First-principles data

Calculations on beryllium oxide (BeO) (P4₂/mnm, tetragonal) with r2SCAN yield a conduction-band effective mass of 0.58 mₑ.
Calculations on KFeSe₂ (C2/c, monoclinic) ((001) biaxial strain, ε = -0.75%) with LDA (remark: doubtful) yield a conduction-band effective mass of 2.01 mₑ.
Calculations on Na₂PtO₃ (Fddd, orthorhombic) (-3% (001) biaxial strain, out-of-plane dimension fixed) with PBE (remark: doubtful) yield a conduction-band effective mass of 1.77 mₑ.
With PBE+D3(BJ), we obtain for NaCl-type sodium iodide a conduction-band effective mass of 0.26 mₑ.
Calculations on double perovskite Cs₂AgInF₆ (+3% strain applied along the [001] axis) with PBEsol yield a conduction-band effective mass of 0.43 mₑ.
Calculations on Be₃CdS₃Se (R3m, rhombohedral) with r2SCAN yield a conduction-band effective mass of 0.41 mₑ.
Calculations on MgB₂ZrO₆ (R3̄, rhombohedral) ((0001) biaxial strain, ε = -2.25%) with PBEsol (remark: doubtful) yield a conduction-band effective mass of 2.53 mₑ.
With rev-vdW-DF2, we obtain for GeSc₄Te₇ (P3̄m1, trigonal) ((0001) biaxial strain, ε = -1.6%) (remark: doubtful: the gap is so narrow that the bands may be inverted) a conduction-band effective mass of 0.53 mₑ.